r2SCAN run on amorphous InGaZnO4 of low density (4.75 g/cm³), O atom (bonded to 2 Ga and 1 Zn; 2.71 Å from the defect) at an O vacancy holding one H (charge -1; as H on metal; the missing O was bonded to 1 In, 1 Ga and 1 Zn; nearest metals Zn at 1.6 Å, Ga at 2.0 Å, In at 2.5 Å, Ga at 3.2 Å and Zn at 3.7 Å) (remark: not checked against measurements; a learned potential made the glass; metals trap two of the electrons, and in HSE06 such forms are almost never as stable as charge +1; without the cell's charged background, about 0.2 eV higher per unit of positive charge; with the core hole its sign may differ) finished: O 1s binding energy shift without final-state effects, relative to the O average in the defect-free film = 0.07 eV, O 1s binding energy shift in the initial-state approximation, relative to the same atom without the defect = -0.13 eV